Calculated properties

CuBC₄N₄ (space group P-43m, No. 215), Ga(C), 1 of 16 replaced by HSE06 hybrid DFT → calculated gap between filled and empty levels 2.381 eV, net spin moment of the cell 1 μB, largest spin moment on one atom 0.394 μB
In₃AlNP₃ (space group Cm, No. 8) by HSE06 hybrid DFT → calculated gap between filled and empty levels 0.000 eV
tetragonal BaWO₄, Na(W), 1 of 8 replaced by HSE06 hybrid DFT → calculated gap between filled and empty levels 0.000 eV, net spin moment of the cell 5 μB, largest spin moment on one atom 0.742 μB
In₂NAs (space group P1, No. 1), neutral V(N) (site 2 of 3), calculated in a cell of 24 atoms by HSE06 hybrid DFT → calculated gap between filled and empty levels 0.000 eV